DFT results

compound; symmetry; system; theory; result
gaseous NMe; -; name: methylnitrogen; ωB97M-V//ωB97X-D3(BJ); "nitrogen 2p content of the orbital vacated by vertical electron removal 79 %; hydrogen 1s content of the orbital vacated by vertical electron removal 15 %; carbon 2p content of the orbital vacated by vertical electron removal 5 %; r_rms (ionized orbital, vertical ionization) 1.2 Å"
hexagonal LiCo6Ge6; P6/mmm; crystal structure from r2SCAN; r²SCAN; average Fermi velocity 4.51 ×10⁵ m/s